First-principles data

| Crystal | System | Method | Remark | Result |
|---|---|---|---|---|
| m-HfO2 (-111) slab in vacuum (P21/c, 6 cation layers) | bare, doped with 1 La for Hf and 1 F for O per 44 Å² cell, dopants in the outermost cation layer | PBEsol on r2SCAN+rVV10 geometries | not checked against measurements | solution energy (taking up hexagonal La2O3 and HF and giving off monoclinic HfO2 and H2O) -2.259 eV per La; change in vacuum-level offset upon doping (face nearer the dopants minus far face) -0.95 eV |
| freestanding (101)-oriented tetragonal ZrO2 (P42/nmc) thin film with a thickness of 6 cation layers | indexing cell 3.6 × 3.6 × 5.2 Å, adsorbates: none, defects per 45 Å² cell: 2 La_Zr and 1 V_O, dopant location: middle layers | r2SCAN+rVV10 | not checked against measurements; the doped film is only metastable | ΔE_sol(La) (hex. La2O3 in, monoclinic ZrO2 out) 0.147 eV per La; magnitude of the change in the vacuum-level step ΔE_vac due to doping 0.49 eV |
| freestanding Hf0.5Zr0.5O2 membrane with (001) faces and 6 cation layers, derived from the polar oIII polymorph (Pca2_1) | polar axis c, Hf and Zr in alternate planes, 1×2 cell, with 2 × (OH⁻ added on the positive face and H⁺ added on the negative face), doped with 1 La for Hf and 1 interstitial H per 53 Å² cell, dopants in the middle layers | LDA on r2SCAN+rVV10 geometries | not checked against measurements; includes a lasting rearrangement of the host | solution energy relative to hexagonal La2O3, H2O and monoclinic HfO2 -0.479 eV per La |